Computed values

DFT (r2SCAN) predicts that a substitutional arsenic impurity at the silicon site adjacent to a substitutional magnesium impurity at the silicon site in α-quartz SiO2 in No. 154 (charge -1, atom: O with 1 As at 1.62 Å and 1 Mg at 1.99 Å, 1.6 Å from the defect) has a Bader charge of O (ground state) of -1.15 e and a change in the Bader charge of O (from the perfect crystal) of 0.47 e.